1. Ba2UO5 [C2/c]: DFT-HSE06 calculated Eg^dir 4.09 eV, calculated band-gap energy (incl. SOC) 3.74 eV, calculated SOC-corrected minimum direct gap 3.75 eV
2. Mg2FeRh3 [P4/mmm]: DFT-r2SCAN bare conduction-electron plasma energy Ep 5.15 eV, lowest unscreened intraband plasma energy over electric-field directions 2.88 eV, first (lowest) plasmon energy 15.38 eV, plasmonic FOM (−Re ε/Im ε) at 633 nm 0.17, solar energy absorption of an opaque layer 38 %, T_vis of a 10 nm film 22 %